DFT results

Within DFT-r2SCAN, Mg4IrPd3 in P4/mmm is found to have a formation energy of -0.65 eV atom⁻¹. CaFeN3 in No. 63 was studied in DFT-r2SCAN, where its formation energy equals -0.44 eV atom⁻¹. Within DFT-r2SCAN, Ti5Au6Al in No. 71 is found to have a formation energy of -0.45 eV atom⁻¹. Y2SiCl2 in No. 166 was studied in r²SCAN+rVV10, where its formation energy equals -1.86 eV atom⁻¹. Within DFT-r2SCAN, Li2PuSbSe4 in No. 10 is found to have a formation energy of -1.23 eV atom⁻¹. Y2GeS in No. 141 was studied in DFT-r2SCAN, where its formation energy equals -1.73 eV atom⁻¹. RaAg2SnSe4 in No. 23 was studied in r²SCAN+rVV10, where its formation energy equals -0.84 eV atom⁻¹. Within DFT-r2SCAN, YZrIr in No. 62 is found to have a formation energy of -0.83 eV atom⁻¹. Cs3AtCl2 in No. 164 was studied in r²SCAN+rVV10, where its formation energy equals -2.05 eV atom⁻¹. Within DFT-r2SCAN, Mn4As3 in C2/m is found to have a formation energy of -0.41 eV atom⁻¹. Ag6CrF12 in R-3 was studied in DFT-r2SCAN, where its formation energy equals -1.68 eV atom⁻¹. Cs2Ca2P6O18·2H2O in No. 14 was studied in DFT-r2SCAN, where its formation energy equals -2.36 eV atom⁻¹.